{"compound": "Ba2 I2 Se1", "space_group": "Pnma", "method": "HSE06", "calculated band gap [eV]": 2.9}
{"compound": "Ge1 O8 Zr3", "space_group": "I-42m", "method": "r2SCAN", "shear modulus [GPa]": 64, "Young's modulus [GPa]": 175}
{"compound": "Rb3NiO2(O2)2", "space_group": "P-1", "method": "r2SCAN+U", "largest atomic moment [μB]": 0.78, "magnetisation [T]": 0.00, "lead of parallel spins over the best other order [meV per magnetic atom]": -4}
{"compound": "H3 Pd1 Rb3", "space_group": "P4/mbm", "method": "HSE06", "net moment [μB per atom]": 0.0}
{"compound": "B1 MnO", "system": "start: HSE06", "method": "spin-polarised G0W0@HSE06", "margin from the conduction edge up to the lowest empty d level by G0W0 from HSE06 [eV]": 2.06}
{"compound": "As2 Au3 K2 Rb1", "space_group": "R-3m", "method": "HSE06", "calculated least direct gap [eV]": 1.44}
{"compound": "ZnHf3P2N8", "space_group": "R-3m", "method": "r2SCAN", "density [g/cm³]": 8.55, "cohesive energy [eV/atom]": 5.62, "states at Fermi level [per eV per atom]": 0.16}
{"compound": "S4 Se2 Zr3", "space_group": "P3m1", "method": "HSE06", "calculated least direct gap [eV]": 1.83}
{"compound": "Au2 Gd1", "space_group": "Cmcm", "method": "r2SCAN", "calculated band gap [eV]": 0.0}
{"compound": "I1 Na1", "space_group": "F-43m", "lab value": "I1 Na1 (rock salt, Fm-3m): band gap 5.9 eV (mostly low-temperature values)", "method": "PBE", "calculated least direct gap [eV]": 3.77}
{"compound": "F4 La1 Sr1", "space_group": "P4/mmm", "method": "r2SCAN", "calculated band gap [eV]": 0.0}
{"compound": "Ni1 W1", "space_group": "I4_1/amd", "method": "r2SCAN", "bulk modulus [GPa]": 269}
{"compound": "Al2 Cl1 F6 Tl1", "space_group": "P4bm", "method": "HSE06", "calculated least direct gap [eV]": 4.99}
{"compound": "ZrNI", "space_group": "P-3m1", "method": "r2SCAN", "energy of formation [eV per atom]": -1.6}
{"compound": "MgMnPF", "space_group": "P4/nmm", "method": "r2SCAN", "largest atomic moment [μB]": 3.60, "magnetisation [T]": 0.00, "size of the spin polarisation at Fermi level [%]": 0.0, "lead of parallel spins over the best other order [meV per magnetic atom]": -543}
{"compound": "As3 I1 S5 Se1", "space_group": "P-1", "method": "r2SCAN+D4", "energy of formation [eV per atom]": 0.0}
{"compound": "Fe2VO4", "space_group": "Imma", "method": "r2SCAN+U+rVV10", "energy of formation [eV per atom]": -1.9}
{"compound": "NaMgAs", "space_group": "R-3m", "method": "an optimally tuned hybrid (PBE-based)", "tuned share of exact exchange at short range [%]": 32.3, "spread of the Wannier function that it's tuned on [Å²]": 3.22}
{"compound": "Cs2 Ir1 O4 Pd1", "space_group": "C2/m", "method": "r2SCAN", "calculated least direct gap [eV]": 0.69}
{"compound": "AgSnF8", "space_group": "Cm", "method": "PBE", "volume [Å³ per atom]": 18}
{"compound": "Al4 Bi1 Se5", "space_group": "P1", "method": "HSE06", "calculated least direct gap [eV]": 1.54}
{"compound": "Br2 Cl2 Nb1 V1", "space_group": "P2/c", "method": "r2SCAN+U+rVV10", "calculated band gap [eV]": 1.6}
{"compound": "Co1 Li2 O3", "space_group": "I4_122", "method": "a learned potential, on a structure that the potential relaxed and DFT didn't", "volume by a learned potential, on a structure that it relaxed and DFT didn't [Å³ per atom]": 10.54, "formation energy by a learned potential, on a structure that it relaxed and DFT didn't [eV per atom]": -1.527, "energy above rivals by a learned potential, on a structure that it relaxed and DFT didn't [meV per atom]": 217}
{"compound": "Al6 Ni5 Si4", "space_group": "I4/mmm", "method": "r2SCAN", "density [g/cm³]": 4.48, "energy above competing phases [meV/atom]": 36, "cohesive energy [eV/atom]": 4.70, "states at Fermi level [per eV per atom]": 0.33}